Crystal & Theory & Activation energy relative to the separately adsorbed reactants [eV] \\
\hline
the reaction AlCl* + H* → Al* + HCl* on Al-terminated γ-TiAl(110) & RPBE//rev-vdW-DF2 & 2.63 \\
Mo(321) surface reaction step N(CH3)2(s) + CH3OH(s) → HN(CH3)2(s) + CH3O(s), with (s) denoting an adsorbed surface species & RPBE//rev-vdW-DF2 & 0.45 \\